Calculated properties

Crystal	Symmetry	System	Theory	Remark	Result
RhCoNiAl₃	Immm	-	LDA	-	density of states within about 0.4 eV of the Fermi energy 0.546 states/eV per atom; highest spin magnetic moment among all atomic sites 0.011 Bohr magnetons
NbMoS4	P-6m2	neutral Nb vacancy, 24-atom cell	GFN1-xTB (tight binding)	-	density of states within about 0.4 eV of the Fermi energy 0.483 states/eV per atom
HfZrW₂O₈	C222	-	r²SCAN	-	density of states within about 0.4 eV of the Fermi energy 0.416 states/eV per atom
WAs (101̄0) surface	P6₃mc	film thickness 5.2 Å	r2SCAN+rVV10	-	density of states within about 0.4 eV of the Fermi energy 0.638 states/eV per atom
NbS2	P63/mmc	Bi substituting for Nb, 1 in 8	GFN1-xTB (tight binding)	doubtful: it relaxed to a cell whose proportions differ from the given one's by over 8%	density of states within about 0.4 eV of the Fermi energy 0.906 states/eV per atom
Au₅CuSn₆	R3̄	neutral N in an interstitial position, supercell size: 24 atoms	r²SCAN	-	density of states within about 0.4 eV of the Fermi energy 0.346 states/eV per atom
chromium gallium carbide MAX phase	-	N substitutional on C, with 25% nitrogen	GGA-PBEsol	-	density of states within about 0.4 eV of the Fermi energy 0.946 states/eV per atom
CaMg2Ni3H9	P-3m1	-	revPBE	-	density of states within about 0.4 eV of the Fermi energy 0.141 states/eV per atom; mixing energy relative to CaNiH₃ and MgNiH₃ in the R3̄m structure 1.160 meV/atom
GeSi4C	Imm2	-	GFN1-xTB (tight binding)	-	density of states within about 0.4 eV of the Fermi energy 0.090 states/eV per atom
CuZnO₂	P3m1	-	GGA-PBEsol	-	density of states within about 0.4 eV of the Fermi energy 0.634 states/eV per atom
Sn₄SiGe₃	Pm	neutral Ge vacancy (site 3 of 3), supercell size: 32 atoms	r²SCAN	-	density of states within about 0.4 eV of the Fermi energy 0.238 states/eV per atom
NaMnFeAs₂	Cmme	-	GGA-PBE	-	density of states within about 0.4 eV of the Fermi energy 0.670 states/eV per atom; spin polarization near E_F -30.96 %; highest spin magnetic moment among all atomic sites 1.975 Bohr magnetons
ThIr₂Si₂	P4/nmm	-	r²SCAN	-	density of states within about 0.4 eV of the Fermi energy 0.462 states/eV per atom
Pd4GeSi3	Pm	-	LAK	-	density of states within about 0.4 eV of the Fermi energy 0.243 states/eV per atom
Si₃CGe₂	Cm	N substitutional on C (site 1 of 2), sublattice concentration 1/6	GFN1-xTB (tight binding)	-	density of states within about 0.4 eV of the Fermi energy 0.113 states/eV per atom
Ti₃Mo₃Al₁₁Ga	Cm	closely spaced dopants	LDA	doubtful: the cells may differ in a second way, such as a distortion that only some of them made, so their differences needn't come from the stated change	density of states within about 0.4 eV of the Fermi energy 0.617 states/eV per atom
Ti₂Mo₅	Fmmm	Ta substitutional on Mo (next to 6 Mo and 2 Ti), with 10% tantalum	GGA-PBE	-	density of states within about 0.4 eV of the Fermi energy 0.889 states/eV per atom
Fe₂CoNi	Pmmm	-	LDA	-	density of states within about 0.4 eV of the Fermi energy 1.161 states/eV per atom; spin polarization near E_F -35.79 %; highest spin magnetic moment among all atomic sites 2.587 Bohr magnetons
LaCuSb₂	P4/nmm	neutral Cu-on-Sb antisite defect (4-fold site), supercell size: 32 atoms	GGA-PBEsol	-	density of states within about 0.4 eV of the Fermi energy 0.328 states/eV per atom
TaWS2Se2	P3m1	P substituting for S (next to 3 Ta), 25% P	LDA	-	density of states within about 0.4 eV of the Fermi energy 0.360 states/eV per atom
tungsten mononitride (WN)	P6₃mc	(101̄0) facet, film thickness 7.5 Å	WC	-	density of states within about 0.4 eV of the Fermi energy 0.580 states/eV per atom
RbW₂O₆	Fd3̄m	-	GGA-PBE	-	density of states within about 0.4 eV of the Fermi energy 0.502 states/eV per atom
InGaSbAs	P3m1	Se substituting for Sb, 11.1% Se	LDA	-	density of states within about 0.4 eV of the Fermi energy 0.153 states/eV per atom
Fe₇Co	Im3̄m	neutral Fe-on-Co antisite defect, supercell size: 32 atoms	optB86b-vdW	-	density of states within about 0.4 eV of the Fermi energy 0.861 states/eV per atom; spin polarization near E_F 16.53 %; total magnetization of the cell 72.68 Bohr magnetons; highest spin magnetic moment among all atomic sites 2.397 Bohr magnetons